Computed values

With r²SCAN, we obtain for Ti$_3$Sn (Pm-3m) (remark: doubtful) a mean Fermi velocity of 1.896 10⁵ m/s. Calculations on AgCoP (F-43m) (with the lattice vectors of RhCoP) with SCAN+rVV10 yield a net magnetic moment of 0.43 μB per atom. Calculations on CN (Pnnm) (+0.5% uniaxial strain along [010]) with GGA-PBEsol yield a volume of 6.1 Å³ per atom. With MS-PBEl, we obtain for Ag$_4$CaSb$_2$ (R-3m) a volume of 22.3 Å³ per atom. Calculations on zirconium nitride (P-62m) with r²SCAN+rVV10 yield a density of states within about 0.2 eV of the Fermi level of 0.653 states/eV per atom. With r²SCAN, we obtain for MgSc$_2$O$_4$ (Fd-3m) a volume of 12.0 Å³ per atom. Calculations on Zn$_3$In$_2$O$_6$ (R3m) with r²SCAN0 yield a theoretical band gap of 3.32 eV. In experiments on Zn3In2O6 (lamellar, wurtzite-type ZnO slabs interspersed with InO3 lamella, R-3m), the band gap is 2.6 eV. With GGA-PBEsol, we obtain for FrOsF$_6$ (R-3) a volume of 19.3 Å³ per atom. With mTASK, we obtain for Li2S (Pnma) (-0.5% biaxial strain in the (100) plane) a theoretical band gap of 6.29 eV. With GGA-PBEsol, we obtain for KSc$_2$NbO$_6$ (R3) (with the lattice vectors of KLu$_2$NbO$_6$) a static dielectric constant of 26.0. Calculations on ordered Sn$_{0.8}$Ge$_{0.2}$S (I4) with LDA yield a theoretical smallest direct gap of 0.563 eV. Calculations on Mg$_5$Zr$_3$ (I4/mmm) with PET-OMAD-S (machine-learned potential) yield an elastic constant C44 of 50.39 GPa, a Poisson's ratio (Hill average) of 0.297, a longitudinal speed of sound in a polycrystal of 5.059 km/s, a transverse speed of sound in a polycrystal of 2.720 km/s and an elastic Debye temperature of 325.3 K. With r²SCAN+rVV10, we obtain for TiVW$_2$ (Cmmm) a theoretical band gap of 0.00 eV. With r²SCAN, we obtain for KCu$_3$SSe (P3m1) a mean electron effective mass of 0.38 electron masses. Calculations on Ag$_2$ZnGa (I-4m2) with LDA (remark: doubtful: it includes the strain energy of another functional's geometry) yield a formation energy of -0.01 eV per atom. With PET-OMat-S (machine-learned potential), we obtain for Ni$_3$InSn$_2$ (P6/mmm) (-1.5% (0001) biaxial strain) a volume of 17.1 Å³ per atom. With GGA-PBEsol, we obtain for NbRuBi (F-43m) a hole mass (harmonic mean over directions) of 0.649 m_e, a shear modulus (Hill average) of 52.67 GPa, a Young's modulus (Hill average) of 143.0 GPa, an elastic constant C11 of 253.1 GPa and an elastic constant C12 of 124.0 GPa. With r²SCAN, we obtain for Ag$_2$SiSTe$_2$ (Cmc2$_1$) a mean electron effective mass of 0.17 electron masses. Calculations on AgCu$_3$Al$_2$ (P3m1) with PET-OMat-S (machine-learned potential) yield a lowest optical phonon at the zone centre (negative if imaginary) of 34.21 cm⁻¹. With HSE, we obtain for B$_2$NP (P-4m2) a lowest optical phonon at the zone centre (negative if imaginary) of 433.3 cm⁻¹. With GGA-PBEsol, we obtain for Hf$_2$ZrAg (P4/mmm) a resistivity times mean free path, ρλ (mean over directions) of 16.90 10⁻¹⁶ Ω m², a resistivity times mean free path, ρλ (in the basal plane) of 14.68 10⁻¹⁶ Ω m², a resistivity times mean free path, ρλ (along c) of 24.22 10⁻¹⁶ Ω m², a Poisson's ratio (Hill average) of 0.309, a longitudinal speed of sound in a polycrystal of 4.046 km/s and a transverse speed of sound in a polycrystal of 2.127 km/s. With HSE, we obtain for CaLaPS (R3m) a highest zone-centre vibration of the computed cell of 278.3 cm⁻¹. With rVV10, we obtain for PtAuIn (Imma) a density of states within about 0.2 eV of the Fermi level of 0.214 states/eV per atom. With rVV10, we obtain for Y2ZnFe3 (R-3m) a volume of 16.7 Å³ per atom.